DFT-r2SCAN predicts that Pb3CdSe4 (space group I4/mmm) (chemically ordered, I4/mmm) has a ΔHf of -0.64 eV per atom.
DFT-r2SCAN gives B3AlN4 (space group Amm2) a computed minimum direct energy gap of 4.025 eV.
DFT-PBEsol predicts that Fe2Co3MnNi2 (space group Cmmm) (remark: not the ground state) has a cell volume per atom of 10.5 Å³ per atom.
DFT-r2SCAN predicts that IrMn3Ag2 (space group Pm) has a cell volume per atom of 15.6 Å³ per atom.